1. vacant O site near the interface of SiO2 on the (001) surface of Si0.75Ge0.25 strained to Si, 5.7 Å into the amorphous SiO2 from interface 1, total charge 0, reaction: Si-Si + HCl → Si-Cl + H-Si: hybrid DFT (HSE06) (remark: one path at one site in one model; an end point may not be fully relaxed; may include a change elsewhere in the stack; the reactants have a lower arrangement; not checked against measurements) energy of the initial state relative to the neutral site alone and HCl in the gas 0.31 eV